Relaxed structures from a DFT study of Co(acac)2 adsorbed on Si-terminated CoSi2(111) precovered with 2.7 N(CH3)2 per nm²

They can include metastable forms and reference structures, such as a clean host or a free molecule. Learned potentials proposed many of the starting structures, and made any amorphous part.

A slab (C8Co48H24N4Si96), relaxed in rev-vdW-DF2 with the first 72 atoms held:
180
Lattice="13.1029 0 0 -6.5515 11.3475 0 0 0 27.5" pbc="T T F"
Si 4.368 0 6
Si 10.919 0 6
Si 1.092 1.891 6
Si 7.643 1.891 6
Si -2.184 3.783 6
Si 4.368 3.783 6
Si 1.092 5.674 6
Si 7.643 5.674 6
Si -2.184 7.565 6
Si 4.368 7.565 6
Si -5.46 9.456 6
Si 1.092 9.456 6
Co 2.184 0 6.772
Co 8.735 0 6.772
Co -1.092 1.891 6.772
Co 5.46 1.891 6.772
Co 2.184 3.783 6.772
Co 8.735 3.783 6.772
Co -1.092 5.674 6.772
Co 5.459 5.674 6.772
Co -4.368 7.565 6.772
Co 2.184 7.565 6.772
Co -1.092 9.456 6.772
Co 5.459 9.456 6.772
Si 0 0 7.544
Si 6.551 0 7.544
Si 3.276 1.891 7.544
Si 9.827 1.891 7.544
Si 0 3.783 7.544
Si 6.551 3.783 7.544
Si -3.276 5.674 7.544
Si 3.276 5.674 7.544
Si 0 7.565 7.544
Si 6.551 7.565 7.544
Si -3.276 9.456 7.544
Si 3.276 9.456 7.544
Si 2.184 0 9.088
Si 8.735 0 9.088
Si -1.092 1.891 9.088
Si 5.46 1.891 9.088
Si 2.184 3.783 9.088
Si 8.735 3.783 9.088
Si -1.092 5.674 9.088
Si 5.459 5.674 9.088
Si -4.368 7.565 9.088
Si 2.184 7.565 9.088
Si -1.092 9.456 9.088
Si 5.459 9.456 9.088
Co 0 0 9.861
Co 6.551 0 9.861
Co 3.276 1.891 9.861
Co 9.827 1.891 9.861
Co 0 3.783 9.861
Co 6.551 3.783 9.861
Co -3.276 5.674 9.861
Co 3.276 5.674 9.861
Co 0 7.565 9.861
Co 6.551 7.565 9.861
Co -3.276 9.456 9.861
Co 3.276 9.456 9.861
Si 4.368 0 10.633
Si 10.919 0 10.633
Si 1.092 1.891 10.633
Si 7.643 1.891 10.633
Si -2.184 3.783 10.633
Si 4.368 3.783 10.633
Si 1.092 5.674 10.633
Si 7.643 5.674 10.633
Si -2.184 7.565 10.633
Si 4.368 7.565 10.633
Si -5.46 9.456 10.633
Si 1.092 9.456 10.633
Si 13.09 0.008 12.182
Si 3.289 1.908 12.181
Si 9.835 1.91 12.181
Si 0.013 3.776 12.182
Si 6.559 3.765 12.176
Si 3.263 5.682 12.182
Si 9.808 5.672 12.176
Si 0.008 7.584 12.181
Si 6.564 7.582 12.181
Si -3.268 9.438 12.176
Si 3.289 9.449 12.182
Si -0.019 11.345 12.176
Co 10.897 0.009 12.947
Co 1.111 1.877 12.947
Co 7.655 1.863 12.946
Co -2.167 3.809 12.945
Co 4.383 3.81 12.945
Co 1.07 5.683 12.947
Co 7.613 5.669 12.946
Co -2.173 7.537 12.946
Co 4.387 7.55 12.947
Co -5.444 9.484 12.945
Co 1.108 9.483 12.945
Co -2.214 11.343 12.946
Si -1.089 1.901 13.686
Si 5.458 1.889 13.675
Si 2.191 3.79 13.686
Si 8.734 3.781 13.675
Si 2.187 7.574 13.686
Si 8.734 7.563 13.675
Si -1.093 9.454 13.675
Si 5.466 9.463 13.686
Si 2.178 0.003 13.783
Si -1.086 5.67 13.783
Si 5.454 5.677 13.783
Si 2.19 11.344 13.783
Si 7.654 1.825 15.243
Si -2.182 3.825 15.247
Si 4.404 3.805 15.247
Si 7.582 5.65 15.243
Si -2.174 7.499 15.243
Si -5.423 9.479 15.247
Si 1.094 9.499 15.247
Si -2.246 11.323 15.243
Si 10.881 0.019 15.253
Si 1.128 1.868 15.253
Si 1.054 5.693 15.253
Si 4.403 7.541 15.253
Co -1.077 1.929 15.972
Co 5.456 1.867 15.954
Co 2.209 3.813 15.972
Co 8.716 3.767 15.954
Co 8.732 7.54 15.954
Co 2.198 7.602 15.972
Co -1.111 9.441 15.954
Co 5.485 9.487 15.972
Co 2.173 0.003 16.242
Co -1.084 5.665 16.242
Co 5.448 5.676 16.242
Co 2.192 11.339 16.242
Si 9.879 1.94 16.614
Si 3.293 1.96 16.614
Si 0.052 7.614 16.614
Si 6.568 7.634 16.614
Si 13.023 0.054 16.655
Si 0.087 3.74 16.655
Si 6.591 3.683 16.693
Si 3.196 5.728 16.655
Si 9.722 5.658 16.693
Si -3.236 9.357 16.693
Si 3.363 9.414 16.655
Si -0.105 11.332 16.693
N 6.013 4.698 18.094
N -2.214 5.665 18.094
N -3.814 10.371 18.094
N 1.062 11.339 18.094
H 4.555 0.098 18.362
H 7.634 2.102 18.362
H 4.187 3.643 18.376
H 10.888 3.556 18.376
H 7.83 5.772 18.362
H -2.192 7.776 18.363
H 1.061 9.23 18.376
H 7.463 9.316 18.376
C 7.708 1.18 18.952
C 4.936 4.194 18.957
C -2.111 4.479 18.957
C 6.995 5.375 18.952
C -2.118 6.854 18.952
C -4.891 9.867 18.957
C 1.164 10.153 18.957
C -2.832 11.048 18.952
H 3.235 0.543 19.476
H 8.68 1.182 19.475
H -1.13 4.472 19.46
H 4.438 5.04 19.461
H 6.51 6.217 19.475
H -1.147 6.854 19.475
H 2.146 10.146 19.46
H -5.389 10.713 19.461
H 6.898 1.171 19.706
H 5.353 3.517 19.726
H 10.197 4.502 19.727
H 7.393 4.669 19.706
H -2.929 6.845 19.706
H -4.474 9.19 19.726
H 0.37 10.176 19.727
H -2.434 10.342 19.706

A slab (C8Co48H24N4Si96), relaxed in rev-vdW-DF2 with the first 72 atoms held:
180
Lattice="13.1029 0 0 -6.5515 11.3475 0 0 0 27.5" pbc="T T F"
Si 4.368 0 6
Si 10.919 0 6
Si 1.092 1.891 6
Si 7.643 1.891 6
Si -2.184 3.783 6
Si 4.368 3.783 6
Si 1.092 5.674 6
Si 7.643 5.674 6
Si -2.184 7.565 6
Si 4.368 7.565 6
Si -5.46 9.456 6
Si 1.092 9.456 6
Co 2.184 0 6.772
Co 8.735 0 6.772
Co -1.092 1.891 6.772
Co 5.46 1.891 6.772
Co 2.184 3.783 6.772
Co 8.735 3.783 6.772
Co -1.092 5.674 6.772
Co 5.459 5.674 6.772
Co -4.368 7.565 6.772
Co 2.184 7.565 6.772
Co -1.092 9.456 6.772
Co 5.459 9.456 6.772
Si 0 0 7.544
Si 6.551 0 7.544
Si 3.276 1.891 7.544
Si 9.827 1.891 7.544
Si 0 3.783 7.544
Si 6.551 3.783 7.544
Si -3.276 5.674 7.544
Si 3.276 5.674 7.544
Si 0 7.565 7.544
Si 6.551 7.565 7.544
Si -3.276 9.456 7.544
Si 3.276 9.456 7.544
Si 2.184 0 9.088
Si 8.735 0 9.088
Si -1.092 1.891 9.088
Si 5.46 1.891 9.088
Si 2.184 3.783 9.088
Si 8.735 3.783 9.088
Si -1.092 5.674 9.088
Si 5.459 5.674 9.088
Si -4.368 7.565 9.088
Si 2.184 7.565 9.088
Si -1.092 9.456 9.088
Si 5.459 9.456 9.088
Co 0 0 9.861
Co 6.551 0 9.861
Co 3.276 1.891 9.861
Co 9.827 1.891 9.861
Co 0 3.783 9.861
Co 6.551 3.783 9.861
Co -3.276 5.674 9.861
Co 3.276 5.674 9.861
Co 0 7.565 9.861
Co 6.551 7.565 9.861
Co -3.276 9.456 9.861
Co 3.276 9.456 9.861
Si 4.368 0 10.633
Si 10.919 0 10.633
Si 1.092 1.891 10.633
Si 7.643 1.891 10.633
Si -2.184 3.783 10.633
Si 4.368 3.783 10.633
Si 1.092 5.674 10.633
Si 7.643 5.674 10.633
Si -2.184 7.565 10.633
Si 4.368 7.565 10.633
Si -5.46 9.456 10.633
Si 1.092 9.456 10.633
Si 0.014 0.018 12.179
Si 6.557 0.015 12.177
Si 3.285 1.88 12.18
Si 9.837 1.876 12.178
Si -0.012 3.787 12.178
Si 6.532 3.784 12.178
Si -3.265 5.692 12.178
Si 3.278 5.692 12.181
Si 0.007 7.553 12.179
Si 6.559 7.557 12.182
Si -3.291 9.465 12.181
Si 3.254 9.455 12.178
Co 1.11 1.916 12.947
Co 7.657 1.917 12.95
Co 4.34 3.787 12.938
Co 10.892 3.785 12.95
Co 7.658 5.652 12.943
Co -2.172 7.593 12.938
Co 1.062 9.456 12.948
Co 4.383 11.323 12.928
Co 1.103 5.657 12.955
Co 4.374 7.59 12.951
Co 7.621 9.465 12.952
Co -2.17 11.33 12.954
Si 2.187 0.006 13.695
Si 8.736 -0.001 13.673
Si -1.089 1.892 13.673
Si 5.46 1.895 13.682
Si -1.093 5.678 13.682
Si 5.457 5.679 13.676
Si -4.367 7.57 13.678
Si 2.178 7.569 13.696
Si 2.186 3.786 13.781
Si 8.734 3.785 13.778
Si -1.094 9.457 13.785
Si 5.461 9.455 13.777
Si 1.093 1.927 15.246
Si 7.7 1.945 15.246
Si 4.341 3.793 15.239
Si 10.841 3.759 15.247
Si 7.683 5.602 15.242
Si -2.181 7.59 15.24
Si 1.057 9.473 15.247
Si 4.396 11.298 15.219
Si 1.082 5.634 15.253
Si 4.387 7.594 15.251
Si 7.607 9.452 15.253
Si -2.145 11.334 15.252
Co 2.195 0.011 15.983
Co 8.741 0.015 15.96
Co 5.495 1.898 15.967
Co 11.994 1.892 15.96
Co -1.119 5.644 15.966
Co 5.472 5.696 15.966
Co 2.166 7.562 15.984
Co 8.706 7.562 15.967
Co 2.193 3.783 16.239
Co -1.1 9.446 16.244
Co 5.456 9.459 16.233
Co 8.734 3.778 16.254
Si 0.01 0.073 16.606
Si 3.35 1.86 16.611
Si 3.331 5.721 16.613
Si -0.013 7.482 16.617
Si -3.347 9.428 16.614
Si 3.206 9.485 16.604
Si 6.613 0.084 16.69
Si -0.106 3.769 16.688
Si 6.465 3.822 16.659
Si -3.269 5.766 16.66
Si 6.607 7.465 16.738
Si 9.894 1.775 16.758
N 9.277 2.842 18.109
N 1.068 3.777 18.081
N 5.993 8.526 18.089
N -0.535 10.415 18.082
H 4.192 0.128 18.359
H 1.085 1.666 18.359
H 7.446 1.796 18.382
H -2.004 3.904 18.384
H 1.061 5.887 18.359
H 4.167 7.467 18.367
H 1.286 9.349 18.361
H -5.279 9.576 18.369
C 1.182 2.59 18.941
C 1.164 4.965 18.942
C 4.908 8.028 18.948
C 6.966 9.216 18.949
C 0.437 9.726 18.943
C -1.612 10.927 18.942
C 8.2 2.332 18.971
C 10.258 3.519 18.972
H 2.166 2.592 19.441
H 2.144 4.973 19.449
H -0.056 8.874 19.443
H 4.405 8.882 19.434
H -2.109 10.082 19.449
H 6.479 10.08 19.434
H 7.704 3.175 19.482
H 9.777 4.37 19.484
H 5.358 0.259 19.709
H 8.615 1.645 19.733
H 0.39 2.604 19.714
H 10.644 2.814 19.733
H 0.366 4.942 19.709
H 5.319 7.364 19.73
H 7.335 8.528 19.732
H 0.818 10.421 19.715

A slab (C8Co48H24N4Si96), relaxed in rev-vdW-DF2 with the first 72 atoms held:
180
Lattice="13.1029 0 0 -6.5515 11.3475 0 0 0 27.5" pbc="T T F"
Si 4.368 0 6
Si 10.919 0 6
Si 1.092 1.891 6
Si 7.643 1.891 6
Si -2.184 3.783 6
Si 4.368 3.783 6
Si 1.092 5.674 6
Si 7.643 5.674 6
Si -2.184 7.565 6
Si 4.368 7.565 6
Si -5.46 9.456 6
Si 1.092 9.456 6
Co 2.184 0 6.772
Co 8.735 0 6.772
Co -1.092 1.891 6.772
Co 5.46 1.891 6.772
Co 2.184 3.783 6.772
Co 8.735 3.783 6.772
Co -1.092 5.674 6.772
Co 5.459 5.674 6.772
Co -4.368 7.565 6.772
Co 2.184 7.565 6.772
Co -1.092 9.456 6.772
Co 5.459 9.456 6.772
Si 0 0 7.544
Si 6.551 0 7.544
Si 3.276 1.891 7.544
Si 9.827 1.891 7.544
Si 0 3.783 7.544
Si 6.551 3.783 7.544
Si -3.276 5.674 7.544
Si 3.276 5.674 7.544
Si 0 7.565 7.544
Si 6.551 7.565 7.544
Si -3.276 9.456 7.544
Si 3.276 9.456 7.544
Si 2.184 0 9.088
Si 8.735 0 9.088
Si -1.092 1.891 9.088
Si 5.46 1.891 9.088
Si 2.184 3.783 9.088
Si 8.735 3.783 9.088
Si -1.092 5.674 9.088
Si 5.459 5.674 9.088
Si -4.368 7.565 9.088
Si 2.184 7.565 9.088
Si -1.092 9.456 9.088
Si 5.459 9.456 9.088
Co 0 0 9.861
Co 6.551 0 9.861
Co 3.276 1.891 9.861
Co 9.827 1.891 9.861
Co 0 3.783 9.861
Co 6.551 3.783 9.861
Co -3.276 5.674 9.861
Co 3.276 5.674 9.861
Co 0 7.565 9.861
Co 6.551 7.565 9.861
Co -3.276 9.456 9.861
Co 3.276 9.456 9.861
Si 4.368 0 10.633
Si 10.919 0 10.633
Si 1.092 1.891 10.633
Si 7.643 1.891 10.633
Si -2.184 3.783 10.633
Si 4.368 3.783 10.633
Si 1.092 5.674 10.633
Si 7.643 5.674 10.633
Si -2.184 7.565 10.633
Si 4.368 7.565 10.633
Si -5.46 9.456 10.633
Si 1.092 9.456 10.633
Si 0.009 0.014 12.182
Si 6.554 0.019 12.181
Si 3.282 1.876 12.178
Si 9.829 1.882 12.182
Si -0.016 3.79 12.18
Si 6.533 3.785 12.176
Si -3.26 5.693 12.178
Si 3.286 5.696 12.174
Si 0.012 7.556 12.178
Si 6.568 7.552 12.175
Si -3.288 9.455 12.181
Si 3.255 9.465 12.179
Co 1.105 1.918 12.945
Co 4.334 3.783 12.942
Co 10.892 3.787 12.943
Co 7.668 5.653 12.944
Co -2.164 7.588 12.95
Co 4.385 7.6 12.935
Co 1.064 9.467 12.949
Co -2.176 11.327 12.945
Co 4.377 11.329 12.947
Co 7.648 1.917 12.952
Co 1.111 5.656 12.953
Co 7.62 9.456 12.952
Si 2.18 0.001 13.686
Si 8.729 0.009 13.691
Si -1.092 1.895 13.679
Si 5.453 1.897 13.688
Si -1.087 5.678 13.686
Si 5.461 5.679 13.653
Si -4.362 7.565 13.69
Si 2.188 7.574 13.675
Si 2.18 3.78 13.787
Si 8.739 3.778 13.783
Si -1.094 9.461 13.783
Si 5.463 9.467 13.782
Si 4.298 3.814 15.239
Si 10.881 3.783 15.246
Si 1.159 5.636 15.25
Si 7.661 5.616 15.239
Si 4.411 7.612 15.233
Si 1.06 9.46 15.25
Si -2.185 11.321 15.245
Si 1.112 1.938 15.254
Si 7.619 1.948 15.254
Si -2.143 7.575 15.251
Si 7.603 9.424 15.254
Si 4.381 11.313 15.251
Co 5.462 5.685 15.921
Co 8.706 0.032 15.98
Co 5.414 1.928 15.978
Co 12.003 1.891 15.962
Co -1.042 5.673 15.973
Co 8.741 7.537 15.978
Co 2.207 7.579 15.955
Co -4.399 11.33 15.972
Co 8.742 3.779 16.242
Co -1.097 9.464 16.236
Co 5.457 9.465 16.245
Co 2.18 3.774 16.256
Si 0.003 0.086 16.648
Si 6.531 0.091 16.613
Si -3.193 5.705 16.618
Si -3.343 9.47 16.607
Si 3.206 9.502 16.618
Si 3.265 1.792 16.673
Si 9.889 1.842 16.651
Si -0.081 3.748 16.662
Si 6.441 3.812 16.694
Si 3.341 5.765 16.695
Si 0.077 7.491 16.69
Si 6.595 7.467 16.697
N 7.614 3.794 18.09
N 2.748 4.757 18.099
N -0.529 8.496 18.084
N 6.014 8.487 18.094
H 7.597 1.685 18.376
H 4.566 3.691 18.373
H 0.912 5.796 18.37
H 7.655 5.904 18.355
H -2.351 7.431 18.363
H 4.173 7.457 18.362
H -5.259 9.535 18.374
H 1.287 9.571 18.361
C 7.725 4.983 18.946
C -1.606 7.985 18.944
C 0.438 9.194 18.943
C 7.704 2.609 18.956
C 3.728 4.084 18.962
C 1.676 5.276 18.96
C 4.932 7.986 18.952
C 6.994 9.164 18.957
H -2.106 8.83 19.447
H -0.058 10.046 19.439
H 8.684 2.595 19.463
H 3.246 3.238 19.481
H 1.19 4.441 19.492
H 8.701 4.977 19.461
H 4.443 8.835 19.462
H 6.513 10.017 19.464
H 6.906 2.638 19.722
H 4.119 4.791 19.717
H 6.921 4.982 19.705
H 2.094 5.98 19.705
H -1.187 7.31 19.715
H 5.339 7.297 19.716
H 0.821 8.505 19.719
H 7.372 8.461 19.723

A slab (C8Co48H24N4Si96), relaxed in rev-vdW-DF2 with the first 72 atoms held:
180
Lattice="13.1029 0 0 -6.5515 11.3475 0 0 0 27.5" pbc="T T F"
Si 4.368 0 6
Si 10.919 0 6
Si 1.092 1.891 6
Si 7.643 1.891 6
Si -2.184 3.783 6
Si 4.368 3.783 6
Si 1.092 5.674 6
Si 7.643 5.674 6
Si -2.184 7.565 6
Si 4.368 7.565 6
Si -5.46 9.456 6
Si 1.092 9.456 6
Co 2.184 0 6.772
Co 8.735 0 6.772
Co -1.092 1.891 6.772
Co 5.46 1.891 6.772
Co 2.184 3.783 6.772
Co 8.735 3.783 6.772
Co -1.092 5.674 6.772
Co 5.459 5.674 6.772
Co -4.368 7.565 6.772
Co 2.184 7.565 6.772
Co -1.092 9.456 6.772
Co 5.459 9.456 6.772
Si 0 0 7.544
Si 6.551 0 7.544
Si 3.276 1.891 7.544
Si 9.827 1.891 7.544
Si 0 3.783 7.544
Si 6.551 3.783 7.544
Si -3.276 5.674 7.544
Si 3.276 5.674 7.544
Si 0 7.565 7.544
Si 6.551 7.565 7.544
Si -3.276 9.456 7.544
Si 3.276 9.456 7.544
Si 2.184 0 9.088
Si 8.735 0 9.088
Si -1.092 1.891 9.088
Si 5.46 1.891 9.088
Si 2.184 3.783 9.088
Si 8.735 3.783 9.088
Si -1.092 5.674 9.088
Si 5.459 5.674 9.088
Si -4.368 7.565 9.088
Si 2.184 7.565 9.088
Si -1.092 9.456 9.088
Si 5.459 9.456 9.088
Co 0 0 9.861
Co 6.551 0 9.861
Co 3.276 1.891 9.861
Co 9.827 1.891 9.861
Co 0 3.783 9.861
Co 6.551 3.783 9.861
Co -3.276 5.674 9.861
Co 3.276 5.674 9.861
Co 0 7.565 9.861
Co 6.551 7.565 9.861
Co -3.276 9.456 9.861
Co 3.276 9.456 9.861
Si 4.368 0 10.633
Si 10.919 0 10.633
Si 1.092 1.891 10.633
Si 7.643 1.891 10.633
Si -2.184 3.783 10.633
Si 4.368 3.783 10.633
Si 1.092 5.674 10.633
Si 7.643 5.674 10.633
Si -2.184 7.565 10.633
Si 4.368 7.565 10.633
Si -5.46 9.456 10.633
Si 1.092 9.456 10.633
Si 0.011 0.021 12.179
Si 6.557 0.015 12.181
Si 3.285 1.881 12.18
Si 9.838 1.88 12.18
Si -0.016 3.792 12.178
Si 6.534 3.781 12.179
Si -3.264 5.695 12.179
Si 3.282 5.688 12.181
Si 0.009 7.554 12.18
Si 6.562 7.554 12.18
Si -3.292 9.465 12.178
Si 3.258 9.455 12.179
Co 1.106 1.922 12.941
Co 7.656 1.914 12.947
Co 4.342 3.783 12.944
Co 7.658 5.651 12.936
Co -2.17 7.596 12.941
Co 4.38 7.588 12.947
Co 1.066 9.457 12.944
Co 4.382 11.324 12.936
Co 10.893 3.791 12.953
Co 1.105 5.657 12.955
Co 7.617 9.465 12.953
Co -2.17 11.33 12.955
Si 2.183 0.009 13.685
Si 8.736 0.003 13.68
Si -1.089 1.895 13.673
Si 5.462 1.893 13.689
Si -1.092 5.683 13.685
Si 5.46 5.677 13.68
Si -4.364 7.569 13.673
Si 2.186 7.567 13.689
Si 2.186 3.784 13.783
Si 8.73 3.78 13.778
Si -1.09 9.458 13.783
Si 5.454 9.454 13.778
Si 1.089 1.927 15.243
Si 7.682 1.919 15.25
Si 4.338 3.787 15.244
Si 10.85 3.776 15.249
Si 7.677 5.614 15.23
Si -2.186 7.601 15.243
Si 4.407 7.593 15.25
Si 7.574 9.45 15.249
Si 1.062 9.461 15.244
Si 4.401 11.288 15.23
Si 1.101 5.642 15.254
Si -2.175 11.315 15.254
Co 8.758 0.016 15.972
Co 5.477 1.889 15.975
Co 11.994 1.906 15.959
Co -1.098 5.672 15.969
Co 5.483 5.69 15.972
Co 2.201 7.563 15.975
Co 8.718 7.58 15.959
Co -4.374 11.346 15.969
Co 2.19 3.781 16.241
Co 8.724 3.778 16.242
Co -1.086 9.454 16.241
Co 5.448 9.452 16.242
Si 6.616 0.041 16.611
Si 0.003 0.079 16.607
Si 3.333 1.849 16.612
Si 3.34 5.715 16.611
Si -3.273 5.752 16.606
Si 0.057 7.523 16.613
Si 9.901 1.791 16.75
Si -0.108 3.784 16.694
Si 6.466 3.812 16.654
Si 6.625 7.465 16.749
Si -3.384 9.457 16.693
Si 3.191 9.486 16.654
N 9.27 2.85 18.098
N 1.068 3.778 18.085
N 5.995 8.524 18.098
N -2.208 9.452 18.085
H 4.345 0.216 18.359
H 1.07 1.669 18.367
H 7.464 1.763 18.384
H -2.025 3.94 18.366
H 1.069 5.89 18.358
H -2.206 7.342 18.367
H 4.189 7.436 18.384
H -5.299 9.613 18.366
C 1.177 2.593 18.947
C 1.173 4.968 18.942
C -2.1 8.266 18.947
C -2.103 10.641 18.943
C 8.2 2.332 18.964
C 10.24 3.548 18.955
C 4.925 8.005 18.964
C 6.964 9.222 18.955
H 2.163 2.589 19.443
H 2.156 4.975 19.444
H -1.114 8.262 19.444
H -1.12 10.648 19.444
H 7.685 3.174 19.457
H 9.744 4.396 19.459
H 4.409 8.847 19.458
H 6.468 10.07 19.458
H 8.627 1.669 19.739
H 0.389 2.615 19.723
H 10.635 2.857 19.722
H 0.381 4.95 19.715
H 5.352 7.342 19.738
H -2.888 8.288 19.722
H 7.359 8.531 19.724
H -2.895 10.623 19.715

A slab (C18Co49H38N4O4Si96), relaxed in rev-vdW-DF2 with the first 72 atoms held:
209
Lattice="13.1029 0 0 -6.5515 11.3475 0 0 0 30" pbc="T T F"
Si 4.368 0 6
Si 10.919 0 6
Si 1.092 1.891 6
Si 7.643 1.891 6
Si -2.184 3.783 6
Si 4.368 3.783 6
Si 1.092 5.674 6
Si 7.643 5.674 6
Si -2.184 7.565 6
Si 4.368 7.565 6
Si -5.46 9.456 6
Si 1.092 9.456 6
Co 2.184 0 6.772
Co 8.735 0 6.772
Co -1.092 1.891 6.772
Co 5.46 1.891 6.772
Co 2.184 3.783 6.772
Co 8.735 3.783 6.772
Co -1.092 5.674 6.772
Co 5.459 5.674 6.772
Co -4.368 7.565 6.772
Co 2.184 7.565 6.772
Co -1.092 9.456 6.772
Co 5.459 9.456 6.772
Si 0 0 7.544
Si 6.551 0 7.544
Si 3.276 1.891 7.544
Si 9.827 1.891 7.544
Si 0 3.783 7.544
Si 6.551 3.783 7.544
Si -3.276 5.674 7.544
Si 3.276 5.674 7.544
Si 0 7.565 7.544
Si 6.551 7.565 7.544
Si -3.276 9.456 7.544
Si 3.276 9.456 7.544
Si 2.184 0 9.088
Si 8.735 0 9.088
Si -1.092 1.891 9.088
Si 5.46 1.891 9.088
Si 2.184 3.783 9.088
Si 8.735 3.783 9.088
Si -1.092 5.674 9.088
Si 5.459 5.674 9.088
Si -4.368 7.565 9.088
Si 2.184 7.565 9.088
Si -1.092 9.456 9.088
Si 5.459 9.456 9.088
Co 0 0 9.861
Co 6.551 0 9.861
Co 3.276 1.891 9.861
Co 9.827 1.891 9.861
Co 0 3.783 9.861
Co 6.551 3.783 9.861
Co -3.276 5.674 9.861
Co 3.276 5.674 9.861
Co 0 7.565 9.861
Co 6.551 7.565 9.861
Co -3.276 9.456 9.861
Co 3.276 9.456 9.861
Si 4.368 0 10.633
Si 10.919 0 10.633
Si 1.092 1.891 10.633
Si 7.643 1.891 10.633
Si -2.184 3.783 10.633
Si 4.368 3.783 10.633
Si 1.092 5.674 10.633
Si 7.643 5.674 10.633
Si -2.184 7.565 10.633
Si 4.368 7.565 10.633
Si -5.46 9.456 10.633
Si 1.092 9.456 10.633
Si 6.572 0.023 12.186
Si 3.277 1.866 12.177
Si 9.83 1.893 12.178
Si -0.019 3.773 12.178
Si 6.584 3.788 12.191
Si -3.265 5.703 12.19
Si 3.271 5.661 12.167
Si -0.013 7.594 12.19
Si 6.574 7.555 12.179
Si -3.276 9.456 12.176
Si 3.253 9.463 12.176
Si 6.54 11.325 12.185
Co 1.081 1.871 12.914
Co 4.375 3.771 12.912
Co 1.081 5.675 12.905
Co 4.371 7.563 12.884
Co -2.164 11.32 12.949
Co 4.341 11.343 12.943
Co 7.68 1.906 12.991
Co 10.895 3.791 12.956
Co 7.676 5.682 12.983
Co -2.189 7.6 12.993
Co -5.444 9.443 12.951
Co 1.078 9.489 12.982
Si 2.179 3.768 13.647
Si 2.179 7.558 13.64
Si 2.192 0 13.706
Si 5.461 1.892 13.659
Si 12.001 1.884 13.684
Si -1.092 5.681 13.68
Si 5.457 5.666 13.659
Si 5.457 9.447 13.666
Si 8.741 0.007 13.797
Si 8.737 3.804 13.804
Si -4.363 7.58 13.799
Si -1.078 9.463 13.805
Si 4.358 7.545 15.149
Si 1.057 1.869 15.221
Si 4.316 3.774 15.221
Si 1.099 5.638 15.203
Si 4.374 11.299 15.241
Si 7.718 1.897 15.293
Si 10.906 3.771 15.262
Si 7.627 5.704 15.286
Si -2.207 7.626 15.297
Si 1.116 9.458 15.282
Si 7.617 9.465 15.25
Si -2.178 11.327 15.253
Co 5.472 1.885 15.929
Co 2.144 3.736 15.924
Co 5.424 5.684 15.947
Co 2.203 7.546 15.917
Co 2.219 0.025 16.016
Co 11.972 1.888 15.977
Co -1.099 5.67 15.967
Co 5.454 9.434 15.957
Co 8.7 3.832 16.223
Co -4.384 7.614 16.212
Co -1.038 9.448 16.226
Co 2.225 11.341 16.215
Si 0.015 0.03 16.614
Si 6.55 0.077 16.57
Si 6.426 3.818 16.588
Si -3.218 5.715 16.569
Si 0.089 7.471 16.59
Si 9.871 1.897 16.734
Si 0.032 3.784 16.72
Si 3.252 5.655 16.654
Si 6.409 7.55 16.716
Si 3.338 9.31 16.709
Si -3.296 9.522 16.741
Si 3.317 1.953 16.769
N 9.232 2.911 18.116
N 7.591 7.577 18.106
N -2.101 9.448 18.128
N 2.752 10.338 18.096
H 0.892 9.353 18.34
H 4.393 0.2 18.44
H 7.409 1.844 18.375
O 3.565 2.654 18.419
H -2.009 3.897 18.417
O 2.892 5.299 18.381
H 7.669 5.473 18.352
H -2.123 7.336 18.372
H -5.589 9.681 18.372
H 4.608 11.326 18.363
Co 1.819 3.642 18.623
H 4.787 7.251 18.817
C 7.763 6.388 18.95
C 1.648 9.872 18.941
C 8.109 2.463 18.95
C 10.216 3.563 18.987
C -1.93 8.247 18.952
C 7.598 8.764 18.969
C -2.022 10.619 19.006
C 3.775 10.933 18.96
O 0.974 2.04 19.086
H 7.56 3.336 19.348
H -0.898 8.198 19.344
C 3.795 5.439 19.412
H 8.76 6.411 19.422
H 1.18 10.736 19.445
H 9.762 4.435 19.488
H -1.045 10.652 19.517
H 9.893 0.406 19.556
H -4.574 8.802 19.557
C 3.414 3.059 19.732
H 7 6.367 19.749
C 4.248 6.827 19.684
H 6.748 8.726 19.678
H 2.021 9.178 19.718
H 4.172 10.172 19.659
H 6.435 11.216 19.663
H 8.481 1.878 19.813
H 10.558 2.856 19.763
O 0.808 4.75 19.76
H -2.618 8.274 19.82
H -2.812 10.556 19.777
H 3.367 7.467 19.855
C 4.059 4.319 20.116
C 0.271 1.915 20.154
H 2.835 1.095 20.392
C -0.006 0.492 20.558
H 4.899 6.86 20.568
C 0.047 4.322 20.692
C 3.38 1.968 20.764
H -1.413 5.87 20.891
H 4.411 1.652 21.011
C -0.197 2.964 20.957
H 4.649 4.367 21.035
H 0.856 0.103 21.128
H 12.204 0.408 21.191
C -0.629 5.396 21.505
H 2.906 2.328 21.688
H -0.819 2.709 21.815
H 0.095 6.179 21.769
H -1.092 4.994 22.415
